DFT results

layered hexagonal (held flat) GaN with Li on 8.33% of the cation sites and Hf on 16.7% of the cation sites, stress-free, one quasi-random Ga36Hf8Li4N48 cell / HSE06 on r2SCAN+rVV10 geometries (remark: not checked against measurements) / relative energy (wurtzite phase = 0): 266.2 meV per formula unit
zb-Al0.67Sc0.33N supercell whose cation sublattice is 2.08% hafnium and whose anion sublattice is 2.08% carbon, no applied stress, one SQS realization with cell contents Al31Sc16HfCN47 / DFT (PBEsol) (remark: not checked against measurements) / relative energy (wurtzite phase = 0): 108.5 meV per formula unit
magnesium and molybdenum co-doped zinc blende GaN, 25 at.% Mg and 8.33 at.% Mo on the cation sublattice, no applied stress, one SQS realization with cell contents Ga32Mg12Mo4N48 / r2SCAN meta-GGA (remark: not checked against measurements) / relative energy (wurtzite phase = 0): -15.5 meV per formula unit
zincblende ZnS with 4.17% Ca cation substitution, no applied stress, one SQS realization with cell contents Zn46Ca2S48 / r2SCAN meta-GGA (remark: not checked against measurements) / relative energy (wurtzite phase = 0): -2.6 meV per formula unit
Zn/Ge co-doped rocksalt GaN with 16.7% Zn and 16.7% Ge on the cation sites, no applied stress, one SQS realization with cell contents Ga32Zn8Ge8N48 / r2SCAN+rVV10 (remark: this method missed its lab check) / relative energy (wurtzite phase = 0): 803.3 meV per formula unit
h-BN-like GaN with 16.7% Sb substitution on the cation sublattice, layers constrained to be planar, no applied stress, one SQS realization with cell contents Ga40Sb8N48 / r2SCAN+rVV10 (remark: not checked against measurements) / relative energy (wurtzite phase = 0): 384.2 meV per formula unit
h-BN-like ZnS with 41.7% Mg substitution on the cation sublattice, layers constrained to be planar, no applied stress, one SQS realization with cell contents Zn28Mg20S48 / HSE06 on r2SCAN+rVV10 geometries (remark: not checked against measurements) / relative energy (wurtzite phase = 0): 228.7 meV per formula unit
planar-constrained hexagonal h-AlN with 16.7% of the cations replaced by Ga and 16.7% by Gd, no applied stress, one SQS realization with cell contents Al32Ga8Gd8N48 / r2SCAN+rVV10 (remark: not checked against measurements) / relative energy (wurtzite phase = 0): 290.8 meV per formula unit
Mg/Sn co-doped rocksalt GaN with 8.33% Mg and 8.33% Sn on the cation sites, no applied stress, one SQS realization with cell contents Ga40Mg4Sn4N48 / r2SCAN meta-GGA (remark: the same calculation in r2SCAN+rVV10 missed its lab check) / relative energy (wurtzite phase = 0): 764.2 meV per formula unit
planar-constrained hexagonal h-ZnO with 16.7% of the cations replaced by Li and 16.7% by Ga, no applied stress, one SQS realization with cell contents Zn32Li8Ga8O48 / r2SCAN meta-GGA (remark: not checked against measurements) / relative energy (wurtzite phase = 0): 82.1 meV per formula unit
zinc blende AlN with In on 16.7% of the cation sites and La on 16.7% of the cation sites, stress-free, one quasi-random Al32In8La8N48 cell / DFT-LDA (remark: not checked against measurements; sensitive to the k-mesh or electronic state) / relative energy (wurtzite phase = 0): 30.4 meV per formula unit
zinc blende ZnO with Mn on 33.3% of the cation sites, stress-free, one quasi-random Zn32Mn16O48 cell / r2SCAN meta-GGA (remark: not checked against measurements; an electronic state is unsure; a structure has almost no gap, so the k-mesh may be too coarse) / relative energy (wurtzite phase = 0): 16.6 meV per formula unit